{"formula": "Be5ZnO6", "sg": "Cm", "xc": "LDA", "effective mass of electrons [m_0]": 0.57}
{"formula": "ScB2N3", "sg": "Fmm2", "xc": "rev-vdW-DF2", "effective mass of electrons [m_0]": 0.52}
{"formula": "MgHgZnTe3", "sg": "Imm2", "xc": "LDA", "effective mass of electrons [m_0]": 0.06}
{"formula": "ordered ScAl0.5Ga0.5O3", "sg": "Cm", "case": "cell parameters taken from In2AlGaO6", "xc": "GGA-PBEsol", "effective mass of electrons [m_0]": 0.48}
{"formula": "dialuminum triselenide", "sg": "P-3m1", "case": "+2.4% uniaxial deformation along [1-100], cell otherwise fixed", "xc": "PBE+D3(BJ)", "remark": "doubtful: the gap is so narrow that the bands may be inverted", "effective mass of electrons [m_0]": 0.27}
{"formula": "NaLiGe2", "sg": "C2/c", "xc": "GGA-PBE", "remark": "doubtful: the gap is so narrow that the bands may be inverted", "effective mass of electrons [m_0]": 0.53}
{"formula": "orthorhombic tridymite (silicon(IV) oxide)", "sg": "C2221", "case": "uniaxially strained by +4.5% along [010]", "measured": "SiO2 (amorphous): electron mass = 0.5 m_e (film, tunnelling effective mass, thermally grown thin oxide, Fowler-Nordheim tunnelling)", "xc": "GGA-PBEsol", "effective mass of electrons [m_0]": 0.56}
{"formula": "GeZn5O6", "sg": "P3m1", "xc": "GGA-PBE", "effective mass of electrons [m_0]": 0.19}
{"formula": "InGa2N3", "sg": "Cm", "case": "uniaxially strained by -2% along [010]", "xc": "PW91", "effective mass of electrons [m_0]": 0.07}
{"formula": "PbGeO2", "sg": "P4/nmm", "xc": "rev-vdW-DF2", "effective mass of electrons [m_0]": 0.33}
{"formula": "ordered Cd0.2Zn0.8Se", "sg": "I-4m2", "case": "-1% (100) biaxial strain", "xc": "PBE+D3", "effective mass of electrons [m_0]": 0.09}
{"formula": "orthorhombic magnesium germanium nitride", "case": "+2% (001) biaxial strain", "xc": "GGA-PBEsol", "effective mass of electrons [m_0]": 0.23}
{"formula": "Tl3ClBr2", "sg": "P-6m2", "case": "+2.4% (0001) biaxial strain", "xc": "rSCAN", "effective mass of electrons [m_0]": 0.30}
{"formula": "lanthanum oxide iodide", "sg": "P4/nmm", "xc": "PBE+D3(BJ)", "effective mass of electrons [m_0]": 0.78}
{"formula": "HAlO2", "sg": "Pa-3", "case": "+0.8% uniaxial strain along [001]", "xc": "GGA-PBE", "effective mass of electrons [m_0]": 0.37}
{"formula": "BaBrI", "case": "two-dimensional structure", "xc": "GGA-PBE", "effective mass of electrons [m_0]": 0.91}
{"formula": "h-boron nitride", "sg": "P63/mmc", "xc": "optB88-vdW", "effective mass of electrons [m_0]": 0.55}
{"formula": "thallium lead triiodide", "sg": "Pm-3m", "case": "at p = 6 GPa", "xc": "PW91", "effective mass of electrons [m_0]": 0.05}
{"formula": "Zr3GeO8", "sg": "Amm2", "xc": "GGA-PBEsol", "effective mass of electrons [m_0]": 0.74}
{"formula": "hexagonal lanthanum sesquioxide", "xc": "r2SCAN+D3(BJ)", "effective mass of electrons [m_0]": 1.32}
{"formula": "MgCd5S3Se3", "sg": "P3m1", "xc": "revPBE", "effective mass of electrons [m_0]": 0.12}
{"formula": "LaLuAl2O6", "sg": "I-42m", "case": "+3.6% uniaxial deformation along [001], cell otherwise fixed", "xc": "GGA-PBEsol", "effective mass of electrons [m_0]": 0.73}
{"formula": "ordered ZnSe0.5Te0.5", "sg": "Pm", "case": "-0.75% (001) biaxial strain", "xc": "r²SCAN", "effective mass of electrons [m_0]": 0.12}
{"formula": "CaTlGaN2", "sg": "Cm", "xc": "GGA-PBE", "effective mass of electrons [m_0]": 0.12}
{"formula": "Sr2BiNbO6", "sg": "I4/m", "xc": "GGA-PBEsol", "effective mass of electrons [m_0]": 0.57}
{"formula": "AlGaHfMoO8", "sg": "Cm", "case": "+2.4% biaxial strain in the (010) plane, other dimensions held", "xc": "GLLB-SC", "remark": "doubtful", "effective mass of electrons [m_0]": 2.33}
{"formula": "ordered W0.5Mo0.5SeTe", "sg": "P-6m2", "case": "+1% (0001) biaxial strain", "xc": "GLLB-SC", "effective mass of electrons [m_0]": 0.44}
{"formula": "AgGaSeS", "sg": "I212121", "case": "-3% (001) biaxial strain, out-of-plane dimension fixed", "xc": "GGA-PBEsol", "effective mass of electrons [m_0]": 0.10}
{"formula": "Cu3In2AlO6", "sg": "P-3m1", "case": "+0.5% (10-10) biaxial strain", "xc": "GGA-PBEsol", "effective mass of electrons [m_0]": 0.54}
{"formula": "ordered Ga0.25Al0.75P0.75As0.25", "sg": "R3m", "case": "uniaxially strained by +2% along [0001]", "xc": "LDA", "effective mass of electrons [m_0]": 0.34}
{"formula": "ordered Sn0.75Si0.25O2", "sg": "Cmmm", "case": "+1% (100) biaxial strain", "xc": "GGA-PBE", "effective mass of electrons [m_0]": 0.19}
{"formula": "hematite (diiron trioxide)", "case": "+4.5% (0001) biaxial strain", "xc": "r²SCAN", "remark": "doubtful: the run may have ended in a false, metastable or unconverged electronic or spin state", "effective mass of electrons [m_0]": 3.80}